Simulation summary

Within HISS, a slab model of the (100) surface of Ca1 Co2 Si2 (thickness of about 10 Å, with substitution of the outermost Co by Pd) is found to have a calculated band gap of 0.00 eV.
Within PBEsol, the (100) surface of As2 Ba1 Ni1 V1 in I-4m2, #119 (4.0-Å-thick slab) is found to have an electron affinity of 4.00 eV.
La2ScPt3Si4 in P-4m2 was studied in mBEEF, where its density of states within about 0.4 eV of the Fermi level equals 0.389 states/eV per atom.
The (110) surface of CaInN in P4/nmm (10.2 Å film) was studied in PBEsol (remark: doubtful), where its density of states within about 0.2 eV of the Fermi level equals 0.175 states/eV per atom.
Within N12, a Sb-for-Bi substitution in Bi1 Cu4 Sn3 in Pmm2, #25 (1 out of 4) (remark: doubtful: it includes the strain energy of another functional's geometry) is found to have a substitution energy of -0.29 eV.
The (100) surface of Ag1 Cu2 Ni1 in I4/mmm, #139 (5.6-Å-thick slab) was studied in EAM (force field), where its surface energy equals 1.35 J/m².
The (100) surface of Ir8 V1 in I4/mmm, #139 (8.1-Å-thick slab) was studied in optB88-vdW, where its work function equals 5.16 eV.
Within r²SCAN, Ge3 Si5 Ti4 in Cm, #8 (remark: doubtful: the average over energy may be far from the value at the Fermi level itself, and can even change the other way) is found to have a density of states within about 0.4 eV of the Fermi level of 0.286 states/eV per atom.
Within vdW-DF3-opt1, a Pb-for-Sn substitution (site 2 of 3) in Ge3 Se5 Sn3 Te1 in P3m1, #156 (1 out of 9) (remark: doubtful: it includes the strain energy of another functional's geometry) is found to have a substitution energy of -0.09 eV.
Within vdW-DF-cx, the (100) surface of Fe2 Ni5 Pt2 in C2/m, #12 (12.0-Å-thick slab) (remark: doubtful: it includes the strain energy of another functional's geometry) is found to have a surface energy of 2.31 J/m².
Within LDA, the (110) surface of Ag1 Pd5 in P4/mmm, #123 (11.7-Å-thick slab) is found to have a work function of 5.39 eV.
An In-for-Si substitution in Fe1 Si1 in Pm-3m, #221 (1 out of 16) was studied in r²SCAN, where its substitution energy equals 2.82 eV.
Al1 In1 N1 Sb1 in P3m1, #156 was studied in r²SCAN, where its lattice constant a equals 3.935 Å and its lattice constant c equals 12.98 Å.
As3 Ga1 In4 P2 in P1, #1 was studied in MS1, where its calculated widest gap near the Fermi level equals 0.289 eV and its calculated gap between filled and empty levels equals 0.289 eV.
Within PET-OMat-S (machine-learned potential), a Cd-for-Au substitution (next to 4 Ag, 2 Au and 6 Zn) in Ag2 Au5 Zn5 in C2/m, #12 (1 out of 15) is found to have a substitution energy of 0.47 eV.
Within HSE06, a neutral Ge self-interstitial in Ge1 Rh2 Si1 Zn4 in P-6m2, #187 (pure-element reservoirs, 32-atom supercell) (remark: doubtful: it includes the strain energy of another functional's geometry) is found to have a formation energy of 2.18 eV.
Within DD-r²SCANH, Mg2 Pb3 S3 Se2 in Cm, #8 is found to have a calculated widest gap near the Fermi level of 1.211 eV and a calculated gap between filled and empty levels of 1.211 eV.
The (010) surface of NbVO5 in P21/m (7.4 Å film) was studied in vdW-DF, where its calculated band gap equals 1.97 eV.
Within LDA, a Cl-for-O substitution in I1 La1 Na2 O6 in R-3, #148 (1 out of 18) is found to have a calculated gap between filled and empty levels of 0.257 eV.
TaPtAl in F-43m was studied in PBEsol, where its volume equals 18.1 Å³ per atom.
Within PET-OMat-S (machine-learned potential), a neutral Cu-on-In antisite defect (4-fold site) in Cu3 In7 in Im-3m, #229 (Cu-rich limit, 40-atom supercell) is found to have a formation energy of 0.62 eV.
C3 O2 Ti6 in C2/m, #12 was studied in PBEsol, where its formation energy equals -1.65 eV per atom.
A neutral vacancy on the In sublattice (site 1 of 2) in In3 N6 Sc2 Y1 in P4/mmm, #123 (pure-element reservoirs, 48-atom supercell) was studied in PET-OMat-S (machine-learned potential), where its formation energy equals 3.76 eV.
A neutral vacancy on the Sb sublattice (site 2 of 4) in Bi2 Sb4 Se3 Te6 in P3m1, #156 (pure-element reservoirs, 45-atom supercell) was studied in r²SCAN+D3(BJ), where its formation energy equals 1.82 eV.